Crystal & Space group & Case & Functional & Remark & Result \\
\hline
CH$_2$C(CH$_2$)CH$_2$O* → CH$_2$C(CH$_2$)CHO* + H* on Ru(0001) & - & - & harmonic transition-state theory on RPBE//rev-vdW-DF2 & - & log10 k$_{fwd}$ (s⁻¹) at 200 °C 10.6; log10 k$_{fwd}$ (s⁻¹) at 300 °C 11.1; log10 k$_{fwd}$ (s⁻¹) at 400 °C 11.5; log₁₀(k_−1/s⁻¹), reverse step, per site with θ = 1 for each reacting adsorbate, T = 300 °C 6.6 \\
α-quartz silicon dioxide & - & As on the O site, spin magnetic moments of 1 and 0 μB in charge states 0 and -1, respectively & r2SCAN & a lower state was found & ΔQ in the one-dimensional configuration coordinate diagram (0/-1) 1.82 amu^½ Å; maximum ionic displacement between the 0 and -1 charge states 0.14 Å \\
clean monoclinic HfO$_2$($\bar{1}$11) substrate after MoF$_6$ adsorption & - & coverage 0.76 per nm², reacted: split into MoF5 (on Hf and O) and F (on Hf), 1 Mo-F bond opened & HSE06-D3//r2SCAN+rVV10 & not checked against measurements; other products may be lower & adsorption energy of the reacted state relative to the gas-phase molecule (negative if exothermic) -3.27 eV \\
amorphous Si3N4 with 4.3 NH2 and 4.3 NH per nm² & - & reaction [C2H4S2]H* + MoO2Cl2 → [C2H4S2]MoO2Cl* + HCl at a full inhibitor layer of 1,2-ethanedithiol (bound by ethanedithiol + NH2* → C2H5S2* + NH3; 3.4 per nm²), 1.16 nm² cell & r2SCAN+rVV10 & one patch of a glass that a learned potential made; the reference layer relaxed to a lower form; the slab has a lower form & Bader charge on the reacting S atom in the transition state -0.46 e; Bader charge on the reacting H atom in the transition state 0.34 e; Bader charge on the reacting Mo atom in the transition state 2.40 e; Bader charge on the reacting Cl atom in the transition state -0.45 e \\
interstitial H near the interface of pseudomorphic Al0.25Ga0.75N on GaN(0001) & - & 5.2 Å into the Al0.25Ga0.75N from interface 2, the N face, (000-1), of GaN against Al0.25Ga0.75N, bonded to 1 Ga + 1 N at charge +1, bonded to 3 Ga at charge -1 & HSE06 & one site in one model & total spin magnetization in charge state -1 0.00 Bohr magnetons; nearest-neighbor distance of the H atom, to Ga, charge state -1 1.83 Å; IAO charge of the H atom, charge state -1 -0.25 e \\
Al & Fm-3m & cleavage through a sheet of V on Al sites in the (111) plane, 3.63 V per nm² or 1 per 4 primitive cells of the plane, neutral cell, cut between atomic planes 2.30 Å apart & r2SCAN & not checked against measurements & change in work of separation per V solute atom vs. the undoped crystal, without surface relaxation 0.40 eV; maximum traction under rigid separation 15.2 GPa; relative shift of the maximum traction from the pure-crystal value 12.0 % \\
interstitial H in amorphous InGaZnO4 (cooled at 3 K/ps) & - & charge -1, with H bonded to Zn at 1.59 Å, Zn at 2.19 Å, and 2.48 Å from the nearest O & r2SCAN & a learned potential made the glass; this method's wavenumbers just missed their lab check & highest-frequency H vibrational mode (harmonic) 1663 cm⁻¹; QTAIM charge of H -0.43 e \\
zinc-blende InP & F-43m & Mg on In's site & DD-RSH-CAM & - & shortest Mg–P separation, defect charge -1 2.50 Å; Δr(Mg) from the lattice site, q = -1 0.05 Å \\
YNi2Si2 & I4/mmm & (001) top surface, current in that plane and perpendicular to [100], single crystal with fully diffuse surfaces & r2SCAN + a Boltzmann size-effect model & not checked against measurements; its bulk resistivity comes from a calculation that missed its lab check & square-wire resistivity at 295 K and 5 nm linewidth 47.8 μΩ·cm; square-wire resistivity at 295 K and 10 nm linewidth 34.2 μΩ·cm; square-wire resistivity at 295 K and 20 nm linewidth 27.3 μΩ·cm \\
reaction WOF$_2$(g) + e⁻ → WF$_2$⁺(g) + O(g) + 2e⁻ & - & - & ωB97M-V//ωB97X-D3(BJ) & not checked against measurements & thermochemical threshold at 0 K 15.98 eV \\
the reaction Si2H6* → SiH3SiH2* + H* on Si-terminated CoSi2(111) precovered with 16.1 Si per nm² & - & 1.12 nm² cell & RPBE//rev-vdW-DF2 & the clean surface's value is doubtful; it binds differently on the clean surface & change in transition-state energy from the clean surface, with both energies relative to the gas 0.75 eV \\
gas-phase reaction Rh(EtCp)(CO)2 → Rh(EtCp)(CO) + CO & - & - & PBE0-D3(BJ) & not checked against measurements; a ground state's spin is unsure & Δ$_r$H(298 K) 236.1 kJ/mol; molar reaction entropy at 298 K, 1 bar 157 J/(mol K) \\
initially bare Ge(100), with buckled dimers (p(2×2)), after adsorbing 12.5 O per nm² & - & 1.28 nm² cell & r2SCAN+rVV10 & a rebuilt layer, which a real surface needn't reach; from a provisional projection & mean ICOHP per O–Ge bond for added O coordinated to 2 Ge and lying more than 0.6 Å below at least one of them -7.31 eV; average order of the O–Ge bonds as given by ICOBI for introduced oxygen (coordinated by 2 Ge, at least one exceeding its height by more than 0.6 Å) 0.82 \\
gas-phase dissociation PMe2(NEt2) → PMe2 + NEt2 & - & - & B2GP-PLYP-D3(BJ)//ωB97X-D3(BJ) & not checked against measurements & BDE at 0 K 2.89 eV \\
fcc Cu bicrystal boundary of asymmetric tilt type, 34.3° about [110], plane pair ($\bar{6}$ 6 5)/(1 $\bar{1}$ $\bar{3}$) & - & - & r2SCAN & may depend on the cell's size & interface excess volume per area 0.19 Å; nearest-neighbour Cu–Cu spacing (minimum) 2.36 Å \\
CH$_3$N(C)CH$_2$ on W(110) & - & - & rev-vdW-DF2 & - & shortest C-W distance (adsorbate C, surface W) 2.08 Å; shortest N-W distance (adsorbate N, surface W) 2.23 Å; largest C-N bond length inside the adsorbate 1.49 Å; largest C-H bond length inside the adsorbate 1.11 Å \\